First-principles data

Experiment gives unstrained ZnSe (cubic, F-43m) a band gap of 2.6 eV. Calculations on zinc-blende ZnSe (space group #216) ((111) biaxial strain, ε = +2%) with PW91 yield a calculated E_g (direct) of 0.895 eV.

With LDA, we obtain for ZrP (space group Fm-3m) a density of states N(E) averaged over approximately E_F ± 0.2 eV of 0.443 states/eV per atom and a Fermi velocity averaged over the Fermi surface of 8.046 10⁵ m/s.

With GFN1-xTB (tight binding), we obtain for SnGeBi4Te8 (space group #12) ((001) biaxial strain, ε = -1.5%) (remark: doubtful: it relaxed to a cell whose proportions differ from the given one's by over 8%) an elastic strain energy of 1.701 meV/atom and a mean biaxial stress (tension positive) of -0.725 GPa.

With MACE-MPA-0 (machine-learned potential), we obtain for In2GaAl4P7 (space group Imm2) (+0.5% biaxial strain in the (001) plane) an elastic strain energy of 0.391 meV/atom and a mean biaxial stress (tension positive) of 0.560 GPa.